Simulation summary

Within r²SCAN+U+rVV10, CrP5O15 (P21/m) is found to have a nearest neighbours (P–O) of 1.45 Å and a nearest neighbours (Cr–O) of 1.85 Å. Within r²SCAN, Na5PS4Cl2 (Amm2) is found to have a nearest neighbours (P–S) of 2.05 Å and a nearest neighbours (Na–Cl) of 2.63 Å.